Compound & Space group & System & Method & Remark & Result \\
\hline
RhCo2Al4 & R-3m & - & DFT (PBEsol) & - & density of states N(E) averaged over approximately E_F ± 0.2 eV 0.610 states/eV per atom; Voigt–Reuss–Hill shear modulus 90.64 GPa; E_Hill 228.9 GPa; C11 299.3 GPa; C12 104.7 GPa; C13 89.33 GPa \\
Au2ZnGeS3Te & Cm & - & r²SCAN+SOC & - & density of states N(E) averaged over approximately E_F ± 0.2 eV 0.057 states/eV per atom \\
ZnCuSi & F-43m & at the lattice parameters of AuCuSi & HISS+SOC & - & density of states N(E) averaged over approximately E_F ± 0.2 eV 0.262 states/eV per atom; mean Fermi speed 12.31 10⁵ m/s \\
MoMnFeAl & P4mm & - & r2SCAN meta-GGA & - & lowest optical phonon frequency at Γ (imaginary shown as negative) 154.1 cm-1 \\
Sc4Pd3PtZn2 & Cm & - & MACE-MPA-0 (machine-learned potential) & - & K_0 95 GPa \\
AlB2-type CrB2 & P6/mmm & +1.5% biaxial strain in the (11-20) plane & r2SCAN meta-GGA & - & magnetic moment per atom 0.69 μB/atom \\
Cs2PoBr2Cl4 & I4/mmm & - & r²SCAN+rVV10 & doubtful: it includes the strain energy of another functional's geometry & formation energy per atom -1.63 eV atom⁻¹ \\
Pt7Ag & Fm-3m & - & DFT (PBEsol) & without LO-TO splitting & highest Γ-point phonon frequency 218 cm-1 \\